| Crystal | Space group | System | Theory | Remark | Result |
|---|---|---|---|---|---|
| intermetallic MnFe₄Ni₁₁ | No. 8 | - | DFT (PBE) | - | density of states within about 0.4 eV of the Fermi level 1.003 states/eV per atom; spin polarisation near the Fermi level -46.41 %; largest spin moment on one atom 3.050 μB |
| cesium tungsten oxide (CsW₃O₉) | No. 191 | - | DFT (PBE) | - | density of states within about 0.4 eV of the Fermi level 0.128 states/eV per atom |
| intermetallic TiTaWCo₉ | No. 99 | - | DFT (PBEsol) | - | density of states within about 0.4 eV of the Fermi level 1.038 states/eV per atom |
| NbW3S8 | P-6m2 | at 1.5 GPa | DFT (r2SCAN) | doubtful | density of states within about 0.4 eV of the Fermi level 0.180 states/eV per atom |
| intermetallic MnFePtCo | No. 99 | (100) in-plane biaxial strain of +2.4%, no out-of-plane cell relaxation | DFT (PBEsol) | doubtful | density of states within about 0.4 eV of the Fermi level 0.923 states/eV per atom; largest spin moment on one atom 3.314 μB; energy relative to the unstrained cell 18.72 meV/atom; mean in-plane stress, positive in tension 9.688 GPa |
| titanium niobium aluminum carbide (TiNb₃Al₂C₂) | No. 164 | biaxially strained by -2% in the (0001) plane | DFT (PBE) | - | density of states within about 0.4 eV of the Fermi level 0.350 states/eV per atom; energy relative to the unstrained cell 13.32 meV/atom; mean in-plane stress, positive in tension -7.402 GPa |
| titanium monoselenide | No. 221 | - | DFT (r2SCAN) | - | density of states within about 0.4 eV of the Fermi level 0.478 states/eV per atom |
| tantalum tungsten nitride (TaW₇N₈) | No. 42 | - | LAK | - | density of states within about 0.4 eV of the Fermi level 0.459 states/eV per atom |
| tantalum tungsten nitride (TaWN₂) | No. 174 | - | LAK | - | density of states within about 0.4 eV of the Fermi level 0.445 states/eV per atom |
| molybdenum chromium nitride (Mo₃CrN₄) | No. 12 | P = 15 GPa | DFT (LDA) | - | density of states within about 0.4 eV of the Fermi level 0.553 states/eV per atom; largest spin moment on one atom 0.000 μB |
| intermetallic Y₅Pt₂Bi | No. 140 | at the lattice parameters of Y₅Ni₂Bi | DFT (PBE) | doubtful: the average over energy may be far from the value at the Fermi level itself, and can even change the other way | density of states within about 0.4 eV of the Fermi level 0.898 states/eV per atom |
| Zn2SeTe | Pmmm | - | DFT (r2SCAN) | doubtful | density of states within about 0.4 eV of the Fermi level 0.274 states/eV per atom |
| chromium sodium nitride (Cr₃NaN) | No. 115 | - | DFT (PBEsol) | - | density of states within about 0.4 eV of the Fermi level 0.813 states/eV per atom; largest spin moment on one atom 2.634 μB |
| Sn4Ge7Si | P3m1 | +1.6% biaxial strain in the (0001) plane, other dimensions held | r²SCAN+rVV10 | - | density of states within about 0.4 eV of the Fermi level 0.106 states/eV per atom |
| hP12-WB2 | P63/mmc | - | DFT (PBE) | - | density of states within about 0.4 eV of the Fermi level 0.278 states/eV per atom |
| C6 Si5 V1 | No. 115 | - | DFT (PBE) | - | density of states within about 0.4 eV of the Fermi level 0.217 states/eV per atom |